Compound, Symmetry, Case, Method, Remark, "Orbital MR (B ⊥ I, Bλ = 100 T nm, three-axis average) [%]", "Orbital MR (B ⊥ I, Bλ = 1000 T nm, three-axis average) [%]", "Longitudinal Lorentz-force magnetoresistance Δρ/ρ_0 (three-axis mean, B × mean free path = 100 T nm) [%]", "Longitudinal Lorentz-force magnetoresistance Δρ/ρ_0 (three-axis mean, B × mean free path = 1000 T nm) [%]"
LaCoGe3, "I4mm, no. 107", cell and coordinates from the r²SCAN meta-GGA, HSE06 + Boltzmann transport with a constant mean free path, not checked against measurements, 0.69, 31, 0.24, 8.4
Zr3Au2Al, "Fd-3m, no. 227", cell and coordinates from the r²SCAN meta-GGA, r²SCAN + Boltzmann transport with a constant mean free path, not checked against measurements, 7.2, 120, 4.4, 53